First-principles data

According to r2SCAN, Re substituting for Al in A15 Nb3Al [Pm-3n] (1 in 8) has an energy of substitution of -0.37 eV.

At the r²SCAN+rVV10 level, a Sc substitutional on W (Sc_W) (site 1 of 3) in trigonal ordered W0.75Mo0.25S1.25Te0.75 [P3m1] (on 1 of 9 sublattice sites) shows an energy of substitution of -0.99 eV.

At the MS1 level, a Ti substitutional on Fe (Ti_Fe) in cubic Fr2NaFeCl6 [Fm-3m] (on 1 of 4 sublattice sites) (remark: doubtful: it includes the strain energy of another functional's geometry) shows an energy of substitution of -3.77 eV.

According to optB86b-vdW, an Al substitutional on P (Al_P) in orthorhombic Ag3PSe4 [Pmn2_1] (on 1 of 4 sublattice sites) (remark: doubtful: it includes the strain energy of another functional's geometry) has an energy of substitution of -1.31 eV.

At the LDA+SOC level, a Sn substitutional on Sb (Sn_Sb) (next to 6 Zr) in trigonal HfZrBiSb [P-3m1] (on 1 of 8 sublattice sites) shows an energy of substitution of 0.51 eV.

According to PET-OMAD-S (machine-learned potential), an In substitutional on Au (In_Au) in tetragonal Au4Cu4Ge [I4/mmm] (on 1 of 12 sublattice sites) has an energy of substitution of 0.03 eV.

According to LDA, a Hg substitutional on Al (Hg_Al) in rhombohedral Ti2AgAl3 [R-3m] (on 1 of 12 sublattice sites) (remark: doubtful: it includes the strain energy of another functional's geometry) has an energy of substitution of 0.90 eV.

At the r²SCAN+SOC level, a Zn substitutional on Ga (Zn_Ga) (site 3 of 3) in monoclinic ordered Ga0.75Al0.25As0.5Sb0.5 [Pm] (on 1 of 12 sublattice sites) (remark: doubtful: it includes the strain energy of another functional's geometry) shows an energy of substitution of 0.47 eV.

According to HSE06, Hf substituting for Zr (15-fold site) in Zr3AlS [Cmcm] (1 in 18) has an energy of substitution of 0.25 eV.

At the r2SCAN level, Ta substituting for Ir in Nb3Ir [Pm-3n] (1 in 8) shows an energy of substitution of 1.90 eV.

At the HSE06 level, Lu substituting for Y in Mg3YPd4 [P4/mmm] (1 in 4) (remark: doubtful: it includes the strain energy of another functional's geometry) shows an energy of substitution of -0.12 eV.

According to PBEsol, Hf substituting for Ti in Ti2WNi [Fm-3m] (1 in 16) has an energy of substitution of 0.35 eV.

At the HSE06 level, a Sb substitutional on As (Sb_As) (next to 4 Al) in trigonal Al2BP2As [P3m1] (on 1 of 8 sublattice sites) shows an energy of substitution of 1.69 eV.

At the r2SCAN level, a Sr substitutional on Ba (Sr_Ba) in tetragonal BaAg2BiAs [P4/nmm] (on 1 of 8 sublattice sites) shows an energy of substitution of 0.38 eV.

According to PET-OMAD-S (machine-learned potential), a Mg substitutional on In (Mg_In) (3-fold site) in monoclinic Ba2AgIn2 [C2/m] (on 1 of 12 sublattice sites) has an energy of substitution of 0.68 eV.

At the MS-B86bl level, a Sn substitutional on Mg (Sn_Mg) in tetragonal MgTiGa2 [P4/mmm] (on 1 of 8 sublattice sites) (remark: doubtful: it includes the strain energy of another functional's geometry) shows an energy of substitution of 0.62 eV.